{"compound": "SiO2/Si(001) interface", "system": "Si dangling bond (backed by three Si, a centre of the Pb family) near the interface, 0.9 Å into the Si from interface 1, total charge 0, reaction: Si-H + H2O → Si-OH + H2", "method": "r²SCAN+rVV10", "remark": "one path at one site in one model; not checked against measurements", "saddle-point energy measured from the neutral passivated site and a gas-phase H2O molecule at infinite separation [eV]": 1.25, "FS energy vs. lone neutral passivated center and H2O(g) [eV]": -0.71}
{"compound": "silicon dangling bond with back bonds to two oxygen atoms and one silicon atom near the interface of SiO2 with Si0.75Ge0.25(110) strained to match the silicon lattice", "system": "1.4 Å into the amorphous SiO2 from interface 1, total charge 0, reaction: Si-Cl + H2O → Si-OH + HCl", "method": "r²SCAN+rVV10", "remark": "one path at one site in one model; a higher saddle may be missing; not checked against measurements", "saddle-point energy measured from the neutral passivated site and a gas-phase H2O molecule at infinite separation [eV]": 0.55}